distorted form of the adsorbate-free c-TaN(100) surface, surface Ta atom (bonded to 5 N, and to Cl of the adsorbate; 0.7 Å below the adsorbate-free surface's top heavy atom; one of 2 alike) beside intact adsorbed ZrCl4, surface concentration Γ = 0.65 nm⁻² | r²SCAN ΔSCF on r²SCAN+rVV10 geometries (remark: its lab check passed, but had no case like this; the thin slab distorts; the surface is metastable, as it has a lower form; the slab is probably too thin, so it may be 0.4 eV off) | core-level Ta 4f7/2 binding-energy shift (relative to the substrate's own line): 0.07 eV | initial-state part of the Ta 4f7/2 shift (relative to the substrate's own line): -0.05 eV | final-state (screening) part of the Ta 4f7/2 shift (relative to the substrate's own line): 0.12 eV
OH-terminated amorphous SiO2 (4.1 OH nm⁻²), Ta atom (in C6H18N3Ta; bonded to 3 N, and to 2 O of the surface) of the adsorbed product of the step O-H* + O-Ta(NMe2)4* → (O)2Ta(NMe2)3* + HNMe2 (earlier: Ta(NMe2)5 binds at O-H and loses NMe2 as HNMe2), surface concentration Γ = 0.69 nm⁻² | PBEsol ΔSCF on r²SCAN+rVV10 geometries (remark: not checked against measurements; one small patch, and a learned potential made the glass; the surface is metastable, as it has a lower form; the product may have lower forms; less sure for a transition metal in a compound) | core-level Ta 4f7/2 binding-energy shift (relative to Ta bonded to 5 N in gaseous Ta(NMe2)5): 1.13 eV